{"formula": "OH-terminated amorphous SiO2 (4.1 OH nm⁻²)", "case": "C atom (in a molecule with no bond to the surface; bonded to H, 2 C and Zr; one of 5 alike) of intact adsorbed ZrCp(NMe2)3, coverage 0.69 × 10¹⁴ cm⁻²", "xc": "HSE06 ΔSCF on r²SCAN+rVV10 geometries", "remark": "not checked against measurements; one small patch, and a learned potential made the glass; the surface is metastable, as it has a lower form; at best metastable, as a reacted form is lower", "core-level C 1s binding-energy shift (relative to C bonded to H, 2 C and Zr in gaseous ZrCp(NMe2)3) [eV]": 0.69}